Simulation summary

Q: What does RPBE give for the Mg2Ni3P (0001) surface (R-3m)?
A: The H adsorption energy (RPBE) is -0.58 eV.

Q: What does RPBE give for the TaCoNi2 (001) surface (Cmcm)?
A: The H adsorption energy (RPBE) is -0.70 eV, the N adsorption energy (RPBE) is -0.40 eV and the RPBE adsorption energy of H relative to that of N is -0.30 eV.

Task: estimate the RPBE result for the Nb2In4Ga (211) surface (P4/mbm) (slab: large).
Answer: H adsorption energy (RPBE) -0.14 eV

Q: What does RPBE give for the Cu3S2 (111) surface (Ia-3)?
A: The H adsorption energy (RPBE) is -0.08 eV.

Q: What does RPBE give for the SnSe2 (110) surface (Fdd2) (remark: relaxed again to a c axis 32% longer than its try's)?
A: The H adsorption energy (RPBE) is 0.55 eV.

Q: What does RPBE give for Tc3Ge2As (P2_12_12_1)?
A: The H adsorption energy (RPBE) is -0.27 eV.

Task: estimate the RPBE result for the (111) surface of Ni20Zn2GaB6 (Fm-3m).
Answer: H adsorption energy (RPBE) -0.51 eV, E_ads of OH (RPBE) -0.31 eV and DFT-RPBE adsorption energy of atomic hydrogen minus that of OH -0.19 eV

Q: What does RPBE give for the (110) surface of HfTiIn5 (Cmmm) (slab: large)?
A: The H adsorption energy (RPBE) is -0.74 eV.